Calculated properties

film of Fm3̄m gold(100) on P2₁2₁2₁ barium metasilicate (001) | r²SCAN+rVV10 | shortest interatomic distance across the interface: 2.36 Å | interface dipole potential: 1.80 eV
Fm-3m Ir(110) on C2/m Sc2Si2O7(110) | r²SCAN+rVV10 (remark: this method failed a lab check: work of separation) | ideal work of separation (W_sep): 1.43 J m-2